First-principles data

We ran HSE06 on r²SCAN geometries on a Ga atom (bonded to 4 O at 1.82 to 1.87 Å) in amorphous oxide with a metal composition of In:Ga:Zn = 10:1:1 (melt-quench model no. 7, without defects) (remark: such values missed their lab check; a learned potential made the glass) and found that its C_Q(⁷¹Ga) is -11.2 MHz.
We ran transition-state theory on r²SCAN+rVV10 on the reaction Ge-Ge + H2O → Ge-OH + H-Ge of one molecule with one Ge-Ge bond in amorphous-phase GeSe (for a typical Ge–Ge bond of 2.5 Å, with 2 Se and 2 Ge neighbors on the attacked atom and 2 Se and 2 Ge on the leaving atom, whose other bonds make angles of 92°, 99° and 144° with this bond) (remark: not checked against measurements; a learned potential made the glass; no tunnelling or back reaction) and found that its log10 of the pre-exponential factor in s⁻¹ at 900 °C, including the zero-point contribution is 12.5.
We ran binary-encounter-Bethe (BEB) theory on G0W0 levels//ωB97X-D3(BJ) on gaseous SiH(OH) (name: hydrido(hydroxo)silicon) (remark: this method missed its lab check) and found that its total electron ionization (EI) cross-section maximum is 5.92 Å².
We ran harmonic transition-state theory on optB88-vdW//rev-vdW-DF2 on BH3* → BH2* + H* on Rh(211) precovered with 5.6 Cl/nm² (slab cell with a surface area of 1.07 nm²) (remark: the same calculation in rev-vdW-DF2 missed its lab check on clean surfaces' barriers) and found that its log10 of the forward rate coefficient in s⁻¹ at 200 °C is 13.0, its log10 of the forward rate coefficient in s⁻¹ at 300 °C is 13.1, its log10 of the forward rate coefficient in s⁻¹ at 400 °C is 13.1 and its log10 of the reverse rate constant in s⁻¹ at 300 °C, per site at unit coverages is 9.5.
When an ordered monolayer of the phosphonic acid C6H7O3P (R-PO(OH)2 → RPO3* + H2, R = phenyl) on bare Al(111) (4.15 molecules per nm², 2 per cell) is calculated with rev-vdW-DF2 (remark: this kind of calculation missed its lab check; such changes were mostly too negative; a thicker slab binds a little more weakly), the work function shift ΔΦ on coating is -1.26 eV.
When the etch step (*O)3SiF + HF(g) → (*O)2SiF2 + *OH (HF breaking the Si-O back bond) on α-quartz SiO2(10-10) with a vicinal silanol density of 7.6 nm⁻² (A_cell = 1.31 nm²) is calculated with r²SCAN+rVV10, the ZPE correction to E_a (adsorbed state → TS) is -0.07 eV, the zero-point vibrational energy (ZPVE) contribution to the transition state energy relative to isolated reactants is 0.02 eV, the zero-point energy correction to the adsorption energy prior to reaction is 0.09 eV and the ΔZPE_rxn (separated reactants → product) is 0.10 eV.
We ran rev-vdW-DF2 on the sublimation 1/3 Ag3(C5ClF6N2)3(s) → AgC5ClF6N2(g) (C5ClF6N2 has SMILES FC(F)(F)c1n[n-]c(C(F)(F)F)c1Cl) (molecular crystal, space group Pbca, 8 formula units per primitive cell, an ordered model of a disordered crystal) (remark: this method missed its lab check on differences between like compounds; this functional's sublimation energies depend on the pseudopotentials) and found that its sublimation energy at 0 K without ZPE is 250.9 kJ/mol and its estimated sublimation enthalpy ΔH_sub at 298 K (static ΔE_sub − 2RT) is 246.0 kJ/mol.
When a surface O atom (bonded to 2 H and Ga; donating 2 H bonds to O; level with the adsorbate-free surface's top heavy atom; one of 2 alike) beside the adsorbed product of the step O-H* + ZnEt2 → O-ZnEt* + C2H6 on GaN(0001) with its top Ga layer fully capped by OH and H2O in a 3:1 ratio (surface coverage 0.95 nm⁻²) is calculated with r²SCAN ΔSCF on r²SCAN+rVV10 geometries (remark: its lab check passed, but had no case like this; the slab has an unscreened polarization field; the surface is metastable, as it has a lower form; the slab's own field lowers the top's lines by roughly 0.2 eV against the substrate's; the product may have lower forms), the E_B(O 1s) (adsorbate-free surface E_vac = 0, calibrated to one experimental line) is 538.20 eV.
We ran r²SCAN+rVV10 on the reaction Si-C + HBr → Si-Br + H-C of one molecule with one Si-C bond in hydrogenated amorphous silicon carbide (SiC:H) with 42% H (modelled as Si40C44H60) (at one 1.88 Å bond picked as typical, with the attacked Si bonded to 4 C, and the leaving C to 2 H and 2 Si at angles of 107°, 108° and 111° to the bond, in the product) (remark: the glass is a bond-switching model) and found that its net charge on the attacked Si by Bader partitioning is 2.67 e, its net atomic charge of the leaving C from Bader analysis is -0.69 e, its Bader charge on the Br atom of the molecule is -0.68 e and its partial charge (Bader) on the transferred H is 0.00 e.
When a short-circuited RuAl(110)/Hf0.5Zr0.5O2(001)/RuAl(110) capacitor with a ferroelectric Pca2_1 film (8 cation planes thick, ordered alloy, CsCl-type RuAl strained to fit the film, abrupt single-domain model, polarization counted from cubic fluorite, with 1 O removed for each outermost cation at its top interface) is calculated with PBEsol on r²SCAN+rVV10 geometries (remark: not checked against measurements; a band edge may be pinned at the Fermi level), the ΔΦ_Bn (mean of top and bottom interfaces, up minus down polarization) is -0.65 eV.
When the reaction Si-N + HCl → Si-Cl + H-N of one molecule with one Si-N bond in silicon-rich amorphous SiN:H network in which H makes up 13% of the atoms (Si52N56H16 cell) (at one 1.73 Å bond picked as typical, with the attacked Si bonded to 1 H, 2 N and 1 Si, and the leaving N to 3 Si at angles of 108° and 127° to the bond) is calculated with rev-vdW-DF2 on r²SCAN+rVV10 geometries (remark: the same calculation in r2SCAN+rVV10 missed its lab check on reaction energies; the glass is a bond-switching model; the attacked bond doesn't fully break), the energy of reaction from the separated gas molecule and glass, negative when energetically favored is 0.87 eV.
When SiHCl3* → SiCl3* + H* on Si-terminated C54-TiSi2(111) with preadsorbed N(CH3)2 at 3.7 nm⁻² (slab cell with a surface area of 1.36 nm²) is calculated with harmonic transition-state theory on optB88-vdW//rev-vdW-DF2 (remark: the same calculation in rev-vdW-DF2 missed its lab check on clean surfaces' barriers; the barrier may be too high, as the path starts above the reactants' lowest state; the layer rearranges into a higher form than its reference, and a lower one may exist; DFT didn't follow the whole path; may be too fast, as any rise to the separated fragments isn't counted), the log10 of the forward rate coefficient in s⁻¹ at 200 °C is 1.1, the log10 of the forward rate coefficient in s⁻¹ at 300 °C is 2.9, the log10 of the forward rate coefficient in s⁻¹ at 400 °C is 4.2 and the common logarithm of the reaction probability per surface collision from the gas phase at 300 °C, layer blocking not included is -8.7.
When the reaction NiCp(NO)* → Ni(NO)* + (Cp)* on Ni-terminated δ-Ni2Si(100) (axes b < a < c) precovered with 5.7 CH3 per nm² (slab cell with a surface area of 1.05 nm²) is calculated with harmonic transition-state theory on rev-vdW-DF2 (remark: this method missed its lab check on clean surfaces' barriers; the layer rearranges into a higher form than its reference, and a lower one may exist; may be too fast, as any rise to the separated fragments isn't counted), the log10 of the forward rate coefficient in s⁻¹ at 200 °C is -2.0, the log10 of the forward rate coefficient in s⁻¹ at 300 °C is 0.8, the log10 of the forward rate coefficient in s⁻¹ at 400 °C is 2.8 and the common logarithm of the reaction probability per surface collision from the gas phase at 300 °C, layer blocking not included is -4.5.
When O3 on clean GaSb(110) (0.63 intact molecules per nm²) is calculated with rev-vdW-DF2//r²SCAN+rVV10 (remark: the same calculation in r2SCAN+rVV10 missed its lab check; at best metastable, as a reacted form is lower in r2SCAN+rVV10; a bond of the surface opens), the E_slab+ads − E_slab − E_ads,free is -2.40 eV.
We ran DFT (r2SCAN) on Mo diffusion by exchange with a vacancy in titanium trialuminide in I4/mmm, tetragonal (solute Mo substituted for Al plus an Al vacancy as the starting pair, whose minimum-energy configuration has Mo on the Ti site, rich conditions bounded by the pure elements or by vacancies forming spontaneously, ignoring competing phases) (remark: this method missed its lab check; a lower, disordered structure isn't counted; an upper bound; diffusion in real samples may be far faster) and found that its E_a for diffusion, equilibrium c_v, Ti-rich is 3.03 eV and its E_a for diffusion, equilibrium c_v, Al-rich is 3.61 eV.
When an O atom (neighbours Ga at 1.84 Å (which has 4 O), Zn at 1.91 Å (4 O), In at 2.00 Å (5 O)) in reduced-density amorphous InGaZnO4 (ρ = 4.75 g cm⁻³) (sample 7, generated by quenching, no defect introduced, smeared by 1 eV, energy axis anchored to the peak position measured for ZnO) is calculated with r²SCAN with a full core hole (remark: such values missed their lab check; a learned potential made the glass), the leading-edge position of the O K-edge XAS at σ_abs = 0.25 Mb is 531.83 eV, the centre of gravity of the oxygen K-edge X-ray absorption spectrum over 528–548 eV is 538.62 eV, the energy of the 1st of 3 peaks in the oxygen K-edge X-ray absorption spectrum is 535.1 eV, the photon energy of O K-edge absorption peak 2 of 3 is 536.8 eV and the energy of the 3rd of 3 peaks in the O K-edge XAS spectrum is 538.4 eV.
When the gas-phase reaction NbH3Cl2 + H2 → NbH4Cl + HCl is calculated with collision-limit rate theory on CCSD(T)//ωB97X-D3(BJ) (remark: the same calculation in ωB97M-V missed its lab check on rates; no saddle was found, and the real rate may be far lower), the upper-bound log₁₀[k_∞(100 °C)/(cm³ molec⁻¹ s⁻¹)] is -36.4, the upper-bound log₁₀[k_∞(200 °C)/(cm³ molec⁻¹ s⁻¹)] is -30.3, the upper-bound log₁₀[k_∞(300 °C)/(cm³ molec⁻¹ s⁻¹)] is -26.3 and the upper-bound log₁₀[k_∞(400 °C)/(cm³ molec⁻¹ s⁻¹)] is -23.5.
When Pd in solid solution in molybdenum disilicide in I4/mmm, tetragonal (element-rich limits at μ_i = μ_i(pure element) or where a vacancy formation energy reaches zero, other compounds neglected) is calculated with RPBE on r²SCAN geometries (remark: not checked against measurements; may not be converged with the cell's size; this route is in doubt), the activation energy for interstitial diffusion at equilibrium under Mo-rich conditions, referenced to the most stable site is 5.40 eV and the activation energy for interstitial diffusion at equilibrium under Si-rich conditions, referenced to the most stable site is 6.05 eV.
When the O_i–Hf_Ga pair in monoclinic gallium oxide (lowest-energy configuration for each charge state) is calculated with DD-r²SCAN (remark: the pair may not be bound; the supercell may bias an open shell's anisotropy; not checked against measurements), the slope of defect formation energy vs. (001) biaxial tensile strain, charge state +2, Fermi level at VBM is -257 meV/% and the rate of change of formation energy with axial tensile strain, stress applied along [100] only, charge +2, electron chemical potential at the valence band maximum is -27 meV/%.
When a bilayer of α-In2Se3-type In2S3 (fourfold side up) on α-In2Se3-type In2S3 (fourfold side down) midway between AbBcA BaCcB and AbBcA CbAaC stacking (biaxial strain of +4%, stacking sequence read from the bottom up, capital letters denote anions) is calculated with DFT-LDA (remark: not checked against measurements), the total energy relative to the AbBcA BaCcB stacking is 33.10 meV per unit cell and the d_int (distance between the layers' facing atomic planes) is 2.823 angstrom.
We ran DFT (r2SCAN) on N-vacancy defect near the interface between Si3N4 and Si(001) (depth 2.3 Å in a-Si3N4 from interface 2, site with 3 Si bonds, Fermi level at the Si valence-band maximum, referenced to N2 molecules) (remark: one site in one model; includes a wider rearrangement of the stack; the carrier is trapped on other atoms nearby; its rebonding leaves an atom further out short of a bond; not checked against measurements) and found that its defect formation energy E_f for q = 0 is 3.56 eV.
We ran DFT (r2SCAN) on the Ga_As–C_As pair in zinc-blende gallium arsenide (charge +1, Cs symmetry, local vibrational mode: the highest of 3) (remark: the structure may be metastable in r2SCAN; the ground state's spin is unsure) and found that its kinetic energy distribution (KED) fraction for the C atom in the defect is 0.93, its fractional contribution to the mode kinetic energy from a Ga neighbour 2.02 Å away from the C of the defect is 0.04 and its angle between ⟨100⟩ and the displacement of the defect C atom is 27 degrees.
When a surface Zn atom (bonded to 2 O and 2 F, and to F of the adsorbate; 2.7 Å below the adsorbate-free surface's top heavy atom) beside reacted HF (split into F (on Zn) and H (on O)) on ZnO(10-10) (wurtzite), fluorinated, 11.9 F per square nanometre (surface coverage 0.75 nm⁻²) is calculated with r²SCAN ΔSCF on r²SCAN+rVV10 geometries (remark: its lab check passed, but had no case like this; the surface is metastable, as it has a lower form; its calibration, in a metal, may not carry over; other products may be lower), the E_B(Zn 2p3/2) (adsorbate-free surface E_vac = 0, calibrated to one experimental line) is 1028.74 eV.
When gaseous SnF4(thf) (name: tetrafluoro(tetrahydrofuran)tin) is calculated with G0W0@ωB97X-D3(BJ)//ωB97X-D3(BJ) (remark: not checked against measurements), the vertical ionization energy from occupied level 8 (counted from the HOMO, degenerate levels as one) is 14.8 eV, the vertical ionization energy from occupied level 9 (counted from the HOMO, degenerate levels as one) is 15.4 eV, the vertical ionization energy from occupied level 10 (counted from the HOMO, degenerate levels as one) is 15.9 eV, the vertical ionization energy from occupied level 11 (counted from the HOMO, degenerate levels as one) is 15.9 eV, the vertical ionization energy from occupied level 12 (counted from the HOMO, degenerate levels as one) is 16.4 eV and the vertical ionization energy from occupied level 13 (counted from the HOMO, degenerate levels as one) is 16.5 eV.